Calculated properties

* cubic NbC (Fm-3m), single additional Na atom, on a C site, having kicked out the C atom: r2SCAN partial charge on sodium from Bader analysis 0.64 e, local magnetic moment on Na 0 μB, relaxation volume ΔV_rel 17.7 Å3, shortest Na-C interatomic distance 2.26 Å, shortest Na-Nb interatomic distance 2.41 Å